Simulation summary

MoGaB (space group Cmcm, #63) was studied in r2SCAN, where its magnetization M equals 0.00 μB/atom.

W$_{3}$Te$_{4}$Se$_{2}$ (space group C2/c, #15) was studied in the study of doping limits (r2SCAN+rVV10, against HSE06's band edges), where its n-type doping limit below the conduction band minimum equals -0.82 eV.

RbBaPdTaO$_{6}$(3 1 1) (space group F$\bar{4}$3m, #216) was studied in r2SCAN+rVV10 (remark: may be polar), where its surface formation energy equals 1.43 J m-2.

HfGe$_{2}$(1 1 6) (space group I4$_{1}$/amd, #141) was studied in r2SCAN (remark: on (116), next to Ge and Hf), where its ΔE‡_diss from H$_{2}$(g) (r²SCAN) equals 0.11 eV, its r2SCAN H$_{2}$* dissociation barrier equals 0.55 eV, its H$_{2}$ dissociation TS energy (r2SCAN) equals 0.11 eV and its H$_{2}$ dissociated-state energy with the fragments next to each other (r2SCAN meta-GGA) equals -0.18 eV.

LiTlBa2Mg4W2O8(PO4)4 (space group C2) was studied in r2SCAN+rVV10, where its formation energy per atom equals -2.67 eV per atom.

Within r2SCAN, TlGd9O14 (space group R3m) is found to have a magnetization M of 0.00 μB/atom.

LaYNiGa2 (space group Cmcm) was studied in r2SCAN, where its magnetization M equals 0.00 μB/atom.

Within r2SCAN+rVV10, AgAu$_{2}$In$_{3}$O$_{6}$(3 1 $\bar{1}$) (space group C2/m, #12) is found to have an IP of 5.43 eV.

Within r2SCAN+rVV10, BaMg$_{2}$AlSb$_{3}$ (space group C2/m, #12) is found to have a G-modulus of 23 GPa and a Young's modulus E of 56 GPa.

Within r2SCAN+DMFT at 600 K with a fixed double counting, Co$_{3}$RuAl$_{4}$ (space group R$\bar{3}$m, #166) (double counting: fixed, kelvin: 600, wavelength: 633) is found to have a paramagnetic gap from the DMFT optics calculation of 0.0 eV, a DMFT reflectance at 633 nm of 53 %, an α$_{DMFT}$(λ = 633 nm) of 60.3 per μm, a DMFT optical conductivity integrated up to 0.5 eV, normalized to the band-structure value of 89 %, a fraction of incident solar energy absorbed by the flat metal surface in DMFT of 46 % and a T$_{vis}$ of a 10 nm metal film from DMFT of 30 %.

Within PBEsol, hydrogen at an interstitial site in half-Heusler TiCoSb (space group F$\bar{4}$3m, #216) is found to have a H binding energy (one added atom) of -1.05 eV, a ΔV on adding one H atom of 3.1 Å3 and a ΔM$_{tot}$ of the cell on adding one H atom of 0.00 μB.

LiCu$_{3}$(0 0 1) (space group Pmmn, #59) was studied in r2SCAN, where its surface formation energy equals 1.10 J m-2.

Within G0W0 with spin-orbit coupling, ordered Hf$_{0.75}$Zr$_{0.25}$O$_{2}$ (space group P$\bar{4}$2m, #111) is found to have a calculated energy band gap of 6.60 eV.

Within r2SCAN, K$_{2}$TlIn$_{3}$O$_{6}$(1 3 1) (space group C2/m, #12) is found to have a surface formation energy of 0.54 J m-2.

Si$_{5}$O$_{4}$Se$_{6}$ (space group I$\bar{4}$, #82) was studied in PBEsol's harmonic phonons, and in part a learned potential's expansion of a structure that it relaxed and DFT didn't, where its zero-point renormalization of the band gap equals -338 meV, its band gap shift ΔE$_{g}$ at 300 K with respect to the static-lattice value equals -543 meV and its bandgap temperature coefficient dE_g/dT at 300 K equals -1.020 meV/K.

Within r2SCAN, LiMgB$_{3}$C$_{3}$ (space group R$\bar{3}$c, #167) is found to have a magnetization M of 0.00 μB/atom.

Na$_{3}$Ga$_{3}$As$_{4}$O$_{12}$ (space group I$\bar{4}$3d, #220) was studied in G₀W₀@r2SCAN (with r2SCAN's spin-orbit coupling added), where its calculated direct QP gap (G₀W₀+SOC) equals 6.94 eV and its calculated E$_{g}$,dir − E$_{g}$ (G0W0+SOC) equals 0.00 eV.

Within r2SCAN+U, Ti4VO8 (space group P1) is found to have a density of 4.12 g/cc and a decomposition energy ΔE$_{d}$ (compound minus competing phases) of 152 meV/atom.

Within r2SCAN+rVV10, AlZr3Ge2Te3 (space group Pmm2) is found to have a volume per atom of 21.7 Å³/atom.

V$_{5}$B$_{6}$(1 1 1) (space group Cmmm, #65) was studied in r2SCAN, where its surface formation energy equals 3.31 J m-2.

GeSi3O8 (space group Cc) was studied in HSE06, where its calculated energy band gap equals 6.75 eV.

Within r2SCAN, CoSc$_{9}$Ga$_{2}$Ta$_{3}$Nb$_{9}$O$_{48}$ (space group P1, #1) is found to have a surface oxygen vacancy formation energy of 3.92 eV.

Within r2SCAN, Li$_{3}$Mg$_{22}$TiGe$_{13}$(0001) (space group R3, #146) (remark: on the Mg12Ti side of (0001), N next to Ti, H to Ge and Ti) is found to have a r2SCAN NH$_{3}$* dissociation barrier of 0.92 eV and a NH$_{3}$ dissociation TS energy (r2SCAN) of -0.64 eV.

RbNaCaLu$_{4}$O$_{8}$ (space group Cmc2$_{1}$, #36) was studied in r2SCAN, where its bulk elastic modulus equals 113 GPa.

La$_{2}$O$_{3}$(1 0 1) (space group P4$_{2}$/nmc, #137) was studied in r2SCAN (remark: on (101), nearest to La and O), where its ΔE‡_diss from H$_{2}$(g) (r²SCAN) equals 0.24 eV, its r2SCAN H$_{2}$* dissociation barrier equals 0.34 eV and its H$_{2}$ dissociation TS energy (r2SCAN) equals 0.24 eV.

Within r2SCAN, ZrMnGe(1 1 2) (space group Pnma, #62) is found to have a work function φ of 4.13 eV.

CoSbS (space group Pbca, #61) was studied in r2SCAN, where its density equals 7.00 g/cc, its decomposition energy ΔE$_{d}$ (compound minus competing phases) equals -5 meV/atom and its cohesive energy equals 3.75 eV per atom. Experimentally, CoSbS (Pbca) has a density of 6.97 g/cm³ (pararammelsbergite type, 298 K, ordered, X-ray density).

RbSm$_{2}$CuS$_{4}$ (space group Cmcm, #63) was studied in DD-r2SCANH (remark: 4f levels left out), where its difference between the lowest direct and fundamental band gaps (E$_{dir}$ − E$_{g}$) in DD-r2SCANH equals 0.13 eV.

Within r2SCAN, Nb2Ni8TlSb2 (space group I4/mmm) is found to have a formation energy per atom of -0.19 eV per atom.

Mo$_{15}$N$_{16}$ (space group Cm, #8) was studied in r2SCAN, where its magnetization M equals 0.00 μB/atom.

Within r2SCAN, V3O7 (space group C2) is found to have a density of 3.98 g/cc, a decomposition energy ΔE$_{d}$ (compound minus competing phases) of 62 meV/atom, a cohesive energy of 5.86 eV per atom and a total density of states (TDOS) at E$_{F}$ of 0.23 per eV per atom. Experimentally, V3O7 (C2/c) has a density of 3.58 g/cm³.

Ti$_{6}$ZnAl(10$\bar{1}$0) (space group P$\bar{6}$m2, #187) was studied in r2SCAN, where its surface formation energy equals 1.93 J m-2.